{"formula": "CdZnTe2(001) [P-4m2] [zincblende (100)]/HgCdTe2(001) [P-4m2] [zincblende (100)], coincidence cell 2", "xc": "r2SCAN+rVV10", "interfacial work of separation [J/m²]": 1.41, "minimum film–substrate interatomic distance [Å]": 2.81, "interface dipole energy [eV]": 0.08}
{"formula": "GaN(110) [F-43m]/MgSc2S4(110) [Fd-3m]", "xc": "r2SCAN+rVV10", "interfacial work of separation [J/m²]": 1.08, "shortest distance across the interface [Å]": 2.01, "interface dipole potential [eV]": -0.02}
{"formula": "Ir(001) on top of ThH2-structured Pt2Si(101)", "xc": "r2SCAN+rVV10", "interfacial work of separation [J/m²]": 3.72, "interfacial work of adhesion (bounded above by 2γ of the metal) [J/m²]": 3.72, "contact angle [degrees]": 87, "interface spacing [Å]": 1.61}
{"formula": "Ca(001) on top of zircon-structured HfSiO4(100)", "xc": "r2SCAN+rVV10", "remark": "this method failed its lab check", "interfacial work of separation [J/m²]": 1.20, "interfacial work of adhesion (bounded above by 2γ of the metal) [J/m²]": 1.10, "contact angle [degrees]": 0}